compound	case	method	remark	Gibbs energy of the product complex relative to the separated reactants (25 °C) [kJ/mol]
wet-etch step in which aqueous OH⁻ breaks the Si-Ge bond of the SiGe cluster model Si(GeH3)(OH)F-GeH3	microsolvated by 3 extra waters, 1 mol/L etchant, associative route	LC-ωPBE-D3(BJ)/SMD//B3LYP-D4	this method missed its lab check	-113.0